DFT results

r²SCAN gives PdAg2F5 (#15) a √⟨u_a²⟩ of Ag at 298 K of 0.137 Å, a root-mean-square displacement of silver atoms along b at 298 K of 0.131 Å, a root mean square atomic displacement (Ag, ∥ c, 298 K) of 0.128 Å, a √⟨u_a²⟩ of Pd at 298 K of 0.111 Å, a root-mean-square displacement of palladium atoms along b at 298 K of 0.098 Å and a root mean square atomic displacement (Pd, ∥ c, 298 K) of 0.085 Å.